DFT results

With PET-OMat-S (machine-learned potential), we obtain for Li3PTe4 in Pmn21 an energy of formation of -0.49 eV/atom.

With rVV10, we obtain for CuNiPtRu in Imm2, no. 44 (remark: doubtful: it includes the strain energy of another functional's geometry) an energy of formation of 0.17 eV/atom.

Calculations on CuIn5 in I4/mcm, no. 140 with HSE06 (remark: doubtful: it includes the strain energy of another functional's geometry) yield an energy of formation of 0.01 eV/atom.

With MACE-MPA-0 (machine-learned potential), we obtain for KLi2As in Pmmn an energy of formation of -0.59 eV/atom.

With PET-OMAD-S (machine-learned potential), we obtain for Zr2InGa2 in P4/mbm an energy of formation of -0.53 eV/atom.

Calculations on RbTiSe2 in C2/c with GAM (remark: doubtful: it includes the strain energy of another functional's geometry) yield an energy of formation of -0.94 eV/atom.

With PBEsol, we obtain for Ag3Pd5Sn4Zr4 in P-43m, no. 215 an energy of formation of -0.54 eV/atom.

With r2SCAN+D3(BJ), we obtain for a sheet of PdP2S6 in C2 (1 layer) an energy of formation of -0.26 eV/atom.

With HSE06, we obtain for KNa2P in Pmmn, no. 59 an energy of formation of -0.33 eV/atom.

With PBEsol, we obtain for MoPt4Si6W in Pm, no. 6 an energy of formation of -0.64 eV/atom.

Calculations on PbSe8Sn5 in C2/m, no. 12 with r2SCAN+rVV10 yield an energy of formation of -0.43 eV/atom.

Calculations on GeS4Sc5 in I4/m, no. 87 with r2SCAN+D3(BJ)-ATM yield an energy of formation of -2.01 eV/atom.